Computed values

Crystal; Symmetry; System; Method; Remark; Result
tetragonal Al₃Ru₂; I4/mmm, tetragonal; substitutional Al on the Ru sublattice paired with a single Ru vacancy; RPBE; "the same calculation in r2SCAN missed its lab check on diffusion in compounds; uses lower magnetic states in which it wasn't relaxed"; "E_m in the basal plane 2.24 eV; E_a for diffusion in the a–b plane, formation energy included, stoichiometric material at 300 °C 5.58 eV; basal-plane migration barrier relative to the lowest metastable state on the path 1.23 eV; migration energy along the c axis 2.84 eV; E_a of diffusion along [001], formation energy included, stoichiometric material at 300 °C 6.18 eV"
bare anatase TiO2(101); -; ordered monolayer of the phosphonic acid C10H6F17O3P (R-PO(OH)2 → RPO3H* + H*, R = 1H,1H,2H,2H-perfluorodecyl, H* on a surface anion); optB88-vdW on rev-vdW-DF2 geometries; "not checked against measurements; a small difference, which magnifies errors"; "energy change per molecule added on taking the packing density from 2.07 to 2.58 per nm² (negative if energy is released) -4.1 eV; energy change per molecule added on taking the packing density from 2.58 to 3.45 per nm² (negative if energy is released) -3.3 eV"
wurtzite AlN doped with O (12.5% of anion sites), charge-compensated by cation vacancies (4.17% of cation sites); -; stress-free, Al46N42O6 cell; r2SCAN+rVV10; not checked against measurements; "unit-cell parameter a 3.103 Å; c lattice parameter 4.953 Å"
interstitial molecular H₂ in amorphous indium gallium oxide (In:Ga = 1:1); -; mean over sites beside voids, Fermi level at the conduction band minimum, against H2 gas; HISS; "a learned potential made the glass; not checked against measurements"; defect formation energy ΔE_f (charge state 0, H₂ not dissociated) 0.23 eV
amorphous Al2O3 with 7.2 OH per nm²; -; "C atom (bonded to 3 H and In; one of 3 alike) of intact adsorbed InMe3, coverage 0.90 per nm²"; r2SCAN on r2SCAN+rVV10 geometries; "one small patch, and a learned potential made the glass; the surface is metastable, as it has a lower form; at best metastable, as a reacted form is lower; a bond of the surface opens"; "C Bader charge (ground state) -0.40 e; net Bader charge of the core-ionized carbon atom, core-hole charge included -1.20 e; Bader electrons gained by the adsorbate upon core-hole creation (overestimates the charge transfer) 0.08; initial-state ΔBE(C 1s) range across like atoms (max − min) 0.28 eV"
amorphous InGaZnO4; -; "O atom (neighbours Ga at 1.84 Å (which has 3 O), Zn at 1.95 Å (5 O), Zn at 1.98 Å (5 O); 2.53 Å from the defect) at an O vacancy (charge 0; the missing O was bonded to 1 In, 1 Ga and 2 Zn; nearest metals Ga at 1.5 Å, Zn at 1.7 Å, In at 2.3 Å, Zn at 2.6 Å and Zn at 3.3 Å), 1 eV broadening, energy scale calibrated to ZnO's measured peak"; r2SCAN with a full core hole; "not checked against measurements; a learned potential made the glass"; "maximum cross-section σ_max of the 1st of 5 O K-edge absorption peaks 0.91 Mb; O K-edge absorption cross section at the 2nd of 5 peaks 0.90 Mb; O K-edge XAS peak height (absolute cross section, 3rd of 5 peaks) 0.75 Mb; σ_peak (O K-edge, peak 4 of 5) 0.67 Mb; σ_peak (O K-edge, peak 5 of 5) 0.40 Mb"
amorphous oxide of Ga and Zn in the atomic ratio 5:1; -; nearest metal to an H on metal at interstitial H (charge -1); r2SCAN; "such values missed their lab check; a learned potential made the glass; some sites include a lasting rearrangement of the glass; most sites probably have a lower form"; "average absolute value of e²qQ/h (C_Q) for ⁷¹Ga at 7 such sites occupied by gallium 22.5 MHz; minimum absolute ⁷¹Ga quadrupolar coupling constant C_Q among 7 sites where that atom is Ga 10.2 MHz; absolute ⁷¹Ga C_Q (highest of 7 sites where that metal is Ga) 35.5 MHz; 1σ scatter in the magnitude of C_Q(⁷¹Ga) over 7 sites occupied by Ga 9.3 MHz; size of the quadrupole coupling C_Q of ⁷¹Ga (mean over the 3 sites where it's bonded to 3 O and 1 H) 18.3 MHz; size of the quadrupole coupling C_Q of ⁷¹Ga (mean over the 3 sites where it's bonded to 4 O and 1 H) 24.3 MHz"
cubic titanium carbide (TiC); Fm3̄m, cubic; cleavage along the (311) plane, cut between atomic planes 0.65 Å apart, with C outermost on one side and Ti on the other; r2SCAN; -; "areal density of broken bonds 32.2 per nm²; longitudinal modulus along the plane normal 523 GPa"
gas-phase ligand exchange between Ti(CH₃)Cl₃ and Al(CH₃)₃ to form Ti(CH₃)₂Cl₂ and Al(CH₃)₂Cl; -; -; ωB97X-D3(BJ); -; "length of the first reactant's titanium–chlorine bond undergoing reaction 2.17 Å; Ti–Cl Mayer bond order in the first reactant (reacting bond) 1.15; Hirshfeld partial charge on the Ti atom of the first reactant 0.45 e; bond distance d(Al–C) (reactant 2, reacting bond) 1.96 Å; Mayer bond order (MBO) of the reactive Al–C bond in the second reactant 1.05; aluminum partial charge in reactant 2 (Hirshfeld scheme) 0.59 e"
GaI⁻ formation by gas-phase elimination of atomic Br from GaBrI⁻; -; -; ωB97M-V//ωB97X-D3(BJ); not checked against measurements; fragmentation energy at 0 K 4.26 eV
monoclinic (P21/c) HfO2 with Ce on 6.25% of the cation sites; -; clamped to the polar phase's (111) plane at +3% biaxial strain, in its own lowest orientation, one quasi-random Hf30Ce2O64 cell; r2SCAN; not checked against measurements; "tr(ε^S)/3 (static, relative) 20.1; clamped static out-of-plane κ for a long axis about 55° and a 2-fold axis about 55° to the film normal, the normal lying in the obtuse angle 20.4; average ion-clamped dielectric constant ε_∞ 4.80; lowest principal low-frequency permittivity at constant strain, electronic plus ionic 16.5; intermediate principal low-frequency dielectric constant at constant strain, ionic plus electronic 20.9; highest principal static k value at fixed strain 22.9"
an extra Pd atom in amorphous Ru50Ta50; -; relaxed from the largest voids, mean over sites; r2SCAN; "not checked against measurements; a learned potential made the glass"; E_sol (ref. bulk Pd) 0.21 eV